Simulation summary

1. Ba1 P2 Zr1 (R-3m), (11-20) facet, thickness t = 9.8 Å: optB86b-vdW (remark: doubtful: it includes the strain energy of another functional's geometry) surface energy γ 1.1 J/m²
2. Ba3 Ca1 Mg1 (Cmcm), (001) facet, thickness t = 9.3 Å: PET-MAD-S 1.6 (machine-learned potential) surface energy γ 0.3 J/m²
3. Al5 Ni2 Ta1 (I4/mmm), (100) facet, thickness t = 9.8 Å: SG4 (remark: doubtful: it includes the strain energy of another functional's geometry) surface energy γ 2.0 J/m²
4. Cd1 Mg1 O2 (Pmmn), (100) facet, thickness t = 9.4 Å: PBEsol surface energy γ 1.7 J/m²
5. As1 O6 Pb1 V1 (P312), (11-20) facet, thickness t = 5.0 Å: SevenNet-0 (machine-learned potential) surface energy γ 0.2 J/m²
6. C5 Hf1 Nb2 Ta2 (C2/m), (100) facet, thickness t = 10.6 Å: r²SCAN surface energy γ 2.4 J/m²
7. Al1 Ga1 In2 Se6 (C2/c), (001) facet, thickness t = 10.5 Å: HISS (remark: doubtful: it includes the strain energy of another functional's geometry) surface energy γ 0.3 J/m²
8. Cs1 O1 (Cmce), (110) facet, thickness t = 13.3 Å: PBEsol surface energy γ 0.2 J/m²
9. Al1 In2 N3 (I-4m2), (100) facet, thickness t = 8.4 Å: HSE06 surface energy γ 1.7 J/m²
10. Cd2 Se3 Te1 Zn2 (R3m), (11-20) facet, thickness t = 10.5 Å: r²SCAN surface energy γ 0.3 J/m²
11. C1 Si6 Sn3 (Imm2), (100) facet, thickness t = 7.8 Å: MS-B86bl (remark: doubtful: it includes the strain energy of another functional's geometry) surface energy γ 0.7 J/m²
12. Co2 Sn3 Y3 (C2/m), (010) facet, thickness t = 4.3 Å: MACE-MPA-0 (machine-learned potential) surface energy γ 1.3 J/m²
13. orthorhombic CaPbO3, (100) facet, thickness t = 5.9 Å: HSE06 surface energy γ 0.9 J/m²
14. Hf2 Ru1 (P4/mmm), (110) facet, thickness t = 4.5 Å: r²SCAN surface energy γ 1.9 J/m²
15. H6 Mg2 Ru1 (Fm-3m), (111) facet, thickness t = 11.4 Å: SCAN (remark: doubtful: it includes the strain energy of another functional's geometry) surface energy γ 0.5 J/m²
16. Ga2 S1 Si1 (I-42d), (110) facet, thickness t = 11.7 Å: r²SCAN surface energy γ 0.8 J/m²